Simulation summary

| formula | space group | theory | volume [Å³ per atom] |
|---|---|---|---|
| Ni3Pt | P63/mmc | HSE | 12.6 |
| AuCu4 | Immm | PET-OMat-S (machine-learned potential) | 13.1 |
| Mg2Zn2SnSiO8 | C2/m | SevenNet-0 (machine-learned potential) | 11.2 |
| SrIn5 | Cmmm | MACE-MPA-0 (machine-learned potential) | 28.4 |